cubic Cu (Fm-3m, #225), atomic I adsorbate on the (111)-oriented surface, I in an hcp site at the close-packed B-type step (triangular microfacet) of unreconstructed vicinal (332), coordinated to 1 step-edge Cu and 2 terrace Cu, terrace width 11.7 Å, one I per 7.6 Å of step; PBEsol (remark: converged only to about 0.04 eV); WF shift vs. the pristine surface: -0.13 eV